DFT results

formula  theory  result
cubic TaN  r2SCAN with HSE06's edges  n-type Schottky barrier height on GaN(10−10) (r2SCAN with HSE06 band edges) 1.08 eV; hole Schottky barrier at the interface with GaN(10−10) from r2SCAN using HSE06 band edges 2.11 eV
I-4 Hg2GeSe4(001) on Amm2 BaTiO3(100)  r2SCAN+rVV10  separation work 0.617 J/m2; closest atomic contact across the interface 2.26 Å; interface dipole -0.390 eV
In0.3125Ga0.6875P/AlAs on GaAs(001)  HSE06 + spin-orbit coupling  band offset CBM(second layer) − CBM(first layer) -0.134 eV; band offset VBM(first layer) − VBM(second layer) 0.145 eV; calculated energy gap of the first layer 1.96 eV; calculated energy gap of the second layer 1.97 eV
2D heterostructure WTeSe/SnSe2  r2SCAN+rVV10 with HSE06 band edges  band offset CBM(top layer) − CBM(bottom layer) 1.04 eV
AgScO2 (01-12) (R-3m) deposited on ScAlN2 (010) (Pmc21) [wurtzite (10-10)], lattice match 2  r2SCAN+rVV10  separation work 1.58 J/m2; closest atomic contact across the interface 2.15 Å; interface dipole 0.498 eV
P-3m1 SrZn2As2(0001) on P63/mmc BN(0001)  r2SCAN+rVV10  separation work 0.372 J/m2; closest atomic contact across the interface 3.19 Å; interface dipole 0.604 eV
SrTiO3 (100) (Pm-3m) deposited on AuBr (001) (P42/ncm)  r2SCAN+rVV10  separation work 0.325 J/m2; closest atomic contact across the interface 3.06 Å; interface dipole -0.683 eV
CsBr (110) (Pm-3m)/Xe (110) (Fm-3m) junction  r2SCAN+rVV10 with HSE06 band edges  band offset VBM(film) − VBM(substrate) 2.02 eV; band offset CBM(film) − CBM(substrate) 0.613 eV
R-3 ZnPdF6(01-12) on Pnma SrCO3(101)  r2SCAN+rVV10  separation work 0.782 J/m2; closest atomic contact across the interface 2.00 Å; interface dipole 1.90 eV
La2Hf2O7 (110) (Fd-3m)/Cu2HgGeS4 (110) (I-42m) junction  r2SCAN+rVV10 with HSE06 band edges  band offset VBM(film) − VBM(substrate) -1.83 eV; band offset CBM(film) − CBM(substrate) 2.99 eV
CaMg2Sb2 (0001) (P-3m1) deposited on BaO (100) (Fm-3m)  r2SCAN+rVV10  separation work 1.01 J/m2; closest atomic contact across the interface 2.01 Å; interface dipole 2.38 eV
Sb (0001)/baddeleyite-type HfO2 (−111) stack  r2SCAN+rVV10 with HSE06 band edges  ΦBn 2.01 eV